DFT results

compound	symmetry	case	functional	remark	result
TiMo3Ga2C2	P3m1	-	MS1	-	electronic DOS in a window of about ±0.2 eV centered on the Fermi energy 0.433 states/eV per atom
Ge2 Mn2 Zr1(100) surface	No. 139	3.8 Å thick	PBEsol	doubtful: this method may have relaxed the cell to another structure than the given one	electronic DOS in a window of about ±0.2 eV centered on the Fermi energy 0.961 states/eV per atom; spin polarisation in the vicinity of the Fermi level -32.45 %; maximum site-projected spin moment 2.612 Bohr magnetons
Mn1 Ni1 Sn1	No. 194	-	r2SCAN	-	electronic DOS in a window of about ±0.2 eV centered on the Fermi energy 0.561 states/eV per atom; spin polarisation in the vicinity of the Fermi level -52.12 %; maximum site-projected spin moment 3.924 Bohr magnetons
Si1 Ta1 V1(001) surface	No. 62	7.8 Å thick	r2SCAN+SOC	-	electronic DOS in a window of about ±0.2 eV centered on the Fermi energy 0.645 states/eV per atom
Ga2 Ni2 Sr1(100) surface	No. 129	4.2 Å thick	OFR2	doubtful	electronic DOS in a window of about ±0.2 eV centered on the Fermi energy 0.471 states/eV per atom
Ag1 Cu7	-	(100) slab, thickness ~7 Å, Rh replacing the outermost Ag atoms	PBEsol	-	electronic DOS in a window of about ±0.2 eV centered on the Fermi energy 0.383 states/eV per atom
Y3RhGa3Sn2	P-62m	(10-10) surface, 6.2 Å film	HSE06	doubtful	electronic DOS in a window of about ±0.2 eV centered on the Fermi energy 0.474 states/eV per atom
Pt3 Sn1(0001) surface	No. 194	9.2 Å thick	r2SCAN	-	electronic DOS in a window of about ±0.2 eV centered on the Fermi energy 0.640 states/eV per atom
U2Co2Al	P4/mbm	-	r2SCAN	-	electronic DOS in a window of about ±0.2 eV centered on the Fermi energy 1.474 states/eV per atom
BaPt2GeBi	P21/m	(010) surface, 9.3 Å film	r2SCAN+SOC	-	electronic DOS in a window of about ±0.2 eV centered on the Fermi energy 0.479 states/eV per atom
cesium hexabromouranate(IV)	No. 225	-	PBEsol	doubtful	electronic DOS in a window of about ±0.2 eV centered on the Fermi energy 1.115 states/eV per atom; spin polarisation in the vicinity of the Fermi level 100 %
Ag1 Zn4(110) surface	No. 71	9.2 Å thick	MGGAC	-	electronic DOS in a window of about ±0.2 eV centered on the Fermi energy 0.296 states/eV per atom